Simulation summary

At the DFT (r2SCAN) level, Ca3RhC4 (C2/m) shows a Fermi-level DOS projected onto Ca 3d orbitals (per eV per Ca atom) of 0.22, a Fermi-level DOS projected onto Rh 4d orbitals (per eV per Rh atom) of 0.14 and a Fermi-level DOS projected onto C 2p orbitals (per eV per C atom) of 0.14. At the DFT (r2SCAN) level, V5Si4 (P41212, no. 92) shows a Fermi-level DOS projected onto V 3d orbitals (per eV per V atom) of 1.17 and a Fermi-level DOS projected onto Si 3p orbitals (per eV per Si atom) of 0.078.